DFT results

DFT (PBEsol) gives TiV13Co2 in Cm (far pair) a density of states within about 0.4 eV of the Fermi energy of 1.332 states/eV per atom.
r2SCAN+SOC predicts that As_Sn (site 2 of 8) in ordered Sn0.5Ge0.1875Si0.3125 in Pm (1 of 16 replaced) has a density of states within about 0.4 eV of the Fermi energy of 0.161 states/eV per atom.
MS1 predicts that As_Se (site 3 of 3) in TaPtSSe3 in P3m1 (1 of 12 replaced) has a density of states within about 0.4 eV of the Fermi energy of 0.469 states/eV per atom.
DFT (PBEsol) predicts that MgScPt in Pnma has a density of states within about 0.4 eV of the Fermi energy of 0.638 states/eV per atom.
DFT (PBEsol) predicts that a neutral Nb vacancy (14-fold site) in Nb3Mo2 in I4/mmm (25-atom cell) has a density of states within about 0.4 eV of the Fermi energy of 0.876 states/eV per atom.
DFT (PBEsol) predicts that O substituting for B in Hf4BC3 in Pm-3m (1 in 4) has a density of states within about 0.4 eV of the Fermi energy of 0.196 states/eV per atom.
r2SCAN+SOC gives a neutral C interstitial in Pd3Al in I4/mcm (32-atom cell) a density of states within about 0.4 eV of the Fermi energy of 0.367 states/eV per atom.
DFT-LDA predicts that Ag_Cu in V2CuAl in P4/mmm (1 of 8 replaced) has a density of states within about 0.4 eV of the Fermi energy of 0.871 states/eV per atom.
DFT (r2SCAN) gives Cs2KCdF6 in C2/m a density of states within about 0.4 eV of the Fermi energy of 0.542 states/eV per atom.
SG4 predicts that C_N in V4N2PAs in P-6m2 (1 of 8 replaced) has a density of states within about 0.4 eV of the Fermi energy of 0.706 states/eV per atom.
DFT (r2SCAN) predicts that Sn_Mo in beta-MoB2 (1 of 8 replaced) has a density of states within about 0.4 eV of the Fermi energy of 0.240 states/eV per atom.
DFT (r2SCAN) predicts that neutral O_i in SrMgRh4 in F-43m (24-site supercell) has a density of states within about 0.4 eV of the Fermi energy of 0.939 states/eV per atom.
r2SCAN-L gives InGaAlTe4 in I-4 (remark: doubtful: it relaxed to a cell whose proportions differ from the given one's by over 8%) a density of states within about 0.4 eV of the Fermi energy of 0.283 states/eV per atom and a formation energy referenced to the I-42m phases of In2AlTe4 and Ga2AlTe4 of -9.761 meV/atom.
DFT-LDA gives V3S4 in C2/m a density of states within about 0.4 eV of the Fermi energy of 0.639 states/eV per atom, a spin polarisation near the Fermi level of 14.61 % and a largest atomic spin magnetic moment of 1.505 μB.
hybrid DFT (HSE06) predicts that CdSn2Te3 in I4/mmm has a density of states within about 0.4 eV of the Fermi energy of 0.142 states/eV per atom.
mBEEF predicts that Hf_Pt in tetragonal Pt2Si (1 of 16 replaced) has a density of states within about 0.4 eV of the Fermi energy of 0.345 states/eV per atom.